(-112)-oriented triclinic perovskite bismuth nickelate surface, terminated by 2 O over 2 O and O; r2SCAN+U; empty surface state depth below EC: 0.26 eV; mean in-plane tensile surface stress: 1.7 N/m
(111)-oriented cubic Ba2 Ca1 O6 Se1 surface (space group Fm-3m), terminated by half a plane of Ca over Ba; r2SCAN meta-GGA; empty surface state depth below EC: 0.78 eV; mean in-plane tensile surface stress: 0.7 N/m
InAlVF6 (space group P312), (11-20) surface, ending in F over F; r2SCAN+U; empty surface state depth below EC: 0.24 eV; mean in-plane tensile surface stress: 0.2 N/m
(001)-oriented monoclinic As1 Be2 Ge2 P3 surface (space group C2), terminated by half a plane of As over Be; r2SCAN meta-GGA; empty surface state depth below EC: 0.27 eV; mean in-plane tensile surface stress: 3.0 N/m
(0001)-oriented β-silicon nitride surface (space group P63/m), terminated by Si3N4 over Si3N4; r2SCAN meta-GGA; empty surface state depth below EC: 2.19 eV; mean in-plane tensile surface stress: 0.2 N/m
KNaNdNbO5 (space group P4/nmm), (001) surface, ending in half a plane of K over O; r2SCAN meta-GGA (remark: 4f levels left out); empty surface state depth below EC: 0.33 eV; mean in-plane tensile surface stress: 0.0 N/m
(001)-oriented tetragonal Mg1 Sb2 Sn1 surface (space group I-42d), terminated by half a plane of Sb over MgSn; r2SCAN+rVV10; empty surface state depth below EC: 0.23 eV; mean in-plane tensile surface stress: 0.7 N/m
Ba3Ga2N4 (space group Pnna), (111) surface, ending in Ba over Ga and N; r2SCAN meta-GGA; empty surface state depth below EC: 0.91 eV; mean in-plane tensile surface stress: 1.0 N/m
(0001)-oriented hexagonal Ca5 F1 P3 surface (space group P63/mcm), terminated by half a plane of Ca2F over Ca3P3; r2SCAN meta-GGA; empty surface state depth below EC: 0.15 eV; mean in-plane tensile surface stress: 0.3 N/m
(100)-oriented orthorhombic Ca1 Li1 Sb1 surface (space group Pnma), terminated by Ca over Li; r2SCAN meta-GGA; empty surface state depth below EC: 0.24 eV; mean in-plane tensile surface stress: 0.0 N/m
alpha-Mg2P2O7 (space group P21/c), (110) surface, ending in O over 3 O; r2SCAN meta-GGA; empty surface state depth below EC: 0.42 eV; mean in-plane tensile surface stress: 2.3 N/m
(110)-oriented tetragonal Cr1 F6 Nb1 surface (space group I4/mmm), terminated by half a plane of F over CrNbF4; r2SCAN+U; empty surface state depth below EC: 0.33 eV; mean in-plane tensile surface stress: 2.7 N/m